## Ir(MeCp)(chd) adsorbed on Ir(211) precovered with 5.5 H per nm², 1.82 nm² cell, chd: 1,3-cyclohexadiene
rev-vdW-DF2 results
remark: an adsorbate's ring lies on the surface, and has nearly left its metal
shortest bond from adsorbate Ir to surface Ir: 2.62 Å
shortest bond from adsorbate C to surface Ir: 2.11 Å
longest C-C bond length within the adsorbate: 1.53 Å
longest Ir-C bond length within the adsorbate: 2.35 Å